First-principles data

PBE0-D3(BJ)//ωB97X-D3(BJ) gives the electron-induced cleavage of a free Mo(C2H4)(CO)2 molecule into neutral Mo(C2H4)(CO), the CO⁺ fragment ion and 2 outgoing electrons (remark: not checked against measurements; a ground state's spin is unsure) a thermochemical threshold energy at 0 K of 16.18 eV.
ωB97M-V//r2SCAN+rVV10 gives the reaction OH* + AcOH → OAc* + H2O (AcOH = acetic acid) on amorphous TiO2 surface with an OH density of 4.1 nm⁻² (surface cell area 1.46 nm²) (remark: not checked against measurements; one patch of a glass that a learned potential made) a reaction energy (from the separated reactants to the adsorbed products) of -1.22 eV, a reaction energy (from the separated reactants to the separated products) of -0.74 eV and a desorption energy of the gaseous product of 0.48 eV.
RPBE//r2SCAN+rVV10 gives the reaction HBr(g) → HBr(surface, split or whole) on initially bare amorphous InGaZnO4, after adsorbing 12.0 HBr per nm² (1.16 nm² cell) (remark: not checked against measurements; a rebuilt layer, which a real surface needn't reach; one patch of a glass that a learned potential made) a mean reaction energy (from zero up to this coverage) of -1.09 eV and a mean reaction energy (from 7.7 per nm² up to this coverage) of -0.83 eV.
r2SCAN+rVV10 predicts that Ba-doped SrTiO3 perovskite (3 Ba replacing Sr per 4 f.u.) (lowest arrangement found, (001) film at -2% biaxial strain, space group P4mm) (remark: not checked against measurements; for one orientation of the dopants) has an effective coordination number of Sr of 11.6, a largest displacement of Sr from its ideal site of 0.16 Å, a mean bond length of Ti of 1.938 Å, a shortest bond of Ti of 1.824 Å, an effective coordination number of Ti of 5.3 and a largest displacement of Ti from its ideal site of 0.21 Å.